Computed values

## MgY2Sn9 (space group P4/mmm, No. 123), neutral O interstitial defect (O_{i}), vs. pure elements, 24 atoms/cell
HSE results
remark: doubtful: it includes the strain energy of another functional's geometry
energy of formation: -2.18 eV

## Zr2PdNi3Al2 (space group P3m1), neutral Ni-on-Al antisite (next to 6 Ni), 32-atom cell, from the pure elements
HSE results
remark: doubtful: it includes the strain energy of another functional's geometry
energy of formation: 1.83 eV

## Cd2Hg2Se3Te (space group P1, No. 1), neutral vacancy on the Se sublattice (V_{Se}) (site 1 of 3), vs. pure elements, 32 atoms/cell
WC results
remark: doubtful: it includes the strain energy of another functional's geometry
energy of formation: 3.00 eV

## LaIrCu (space group C2/m), neutral H interstitial, 36-atom cell, from the pure elements
GGA-PBEsol results
energy of formation: 0.09 eV

## Ba2SrCaSe4 (space group P2/m, No. 10), neutral native Ba interstitial (Ba_{i}), vs. pure elements, 32 atoms/cell
SevenNet-l3i5 (machine-learned potential) results
energy of formation: 1.05 eV

## CdZn4Te5 (space group Cm), neutral Zn vacancy (site 4 of 4), 30-atom cell, from the pure elements
PET-OMat-S (machine-learned potential) results
energy of formation: 2.17 eV

## TeSO4 (space group Cc, No. 9), neutral vacancy on the O sublattice (V_{O}) (site 4 of 4), vs. pure elements, 24 atoms/cell
r2SCAN+rVV10 results
remark: doubtful: it includes the strain energy of another functional's geometry
energy of formation: 2.79 eV

## Ba3OS2 (space group P-3m1, No. 164), neutral vacancy on the Ba sublattice (V_{Ba}) (next to 6 S), vs. pure elements, 24 atoms/cell
PBEsol+D3(BJ) results
remark: doubtful: it includes the strain energy of another functional's geometry
energy of formation: 7.85 eV

## HfTi4NbN6 (space group P4mm, No. 99), neutral Nb antisite on the Ti site (Nb_{Ti}) (site 1 of 4), vs. pure elements, 48 atoms/cell
GGA-PBEsol results
energy of formation: 1.32 eV

## ScZr4N (space group P-1), neutral Zr vacancy (14-fold site), 36-atom cell, from the pure elements
optPBE-vdW results
remark: doubtful: it includes the strain energy of another functional's geometry
energy of formation: 3.28 eV

## Mn3ZnF8 (space group C222), neutral F vacancy (site 3 of 3), 36-atom cell, from the pure elements
r2SCAN+rVV10 results
remark: not the ground state
energy of formation: 5.39 eV

## Pt2Pd3 (space group I4/mmm, No. 139), neutral vacancy on the Pt sublattice (V_{Pt}), Pd-rich case, periodic cell with 25 atoms
r2SCAN+SOC results
remark: doubtful: it includes the strain energy of another functional's geometry
energy of formation: 1.10 eV

## Au8Ag3In2 (space group Cmmm, No. 65), neutral H interstitial defect (H_{i}), vs. pure elements, 26 atoms/cell
r²SCAN results
energy of formation: 0.64 eV

## Hf7TiC8 (space group P4/mmm), neutral O interstitial, 32-atom cell, from the pure elements
r2SCAN+D3(BJ)-ATM results
energy of formation: 0.61 eV

## ZrNbGe2Sb2 (space group P4mm, No. 99), neutral Nb antisite on the Zr site (Nb_{Zr}), vs. pure elements, 24 atoms/cell
LDA results
remark: doubtful: it includes the strain energy of another functional's geometry
energy of formation: 1.13 eV

## Ca2AgGa6Sn (space group P-4m2, No. 115), neutral Ag antisite on the Ca site (Ag_{Ca}), vs. pure elements, 30 atoms/cell
HSE results
remark: doubtful: it includes the strain energy of another functional's geometry
energy of formation: 2.60 eV